triclinic K2PbSnIBrCl4 [#2], S-on-Cl substitution (SCl) / r2SCAN+rVV10, against HSE06's band edges / dopant acceptor ionisation energy from the valence-band edge: 0.55 eV / ionisation energy of the defect's deepest level with respect to the closer band edge: 0.55 eV
trigonal ZnI2 (zinc diiodide) [#164], Te-on-I substitution (TeI) / r2SCAN+rVV10, against HSE06's band edges / donor ionization energy: 1.69 eV / dopant acceptor ionisation energy from the valence-band edge: 1.18 eV / ionisation energy of the defect's deepest level with respect to the closer band edge: 1.18 eV
Cu2Si [Immm] / r2SCAN / atomic volume: 11.9 Å^3/atom
trigonal Rb2Ra2Mn3TeO12 [#164] / r2SCAN+U / K_0: 63 GPa
monoclinic InSb2Se3S3 (100) [#8] / r2SCAN+rVV10 / E_surf: 0.34 J m-2
KHg4InGa4Se6S6 [P1] / r2SCAN / atomic volume: 26.1 Å^3/atom
BaBeGeO4 [P63] / r2SCAN / atomic volume: 13.8 Å^3/atom
triclinic Si15As16P2S15 [#1] / HSE06 with spin-orbit coupling / calculated energy gap: 0.74 eV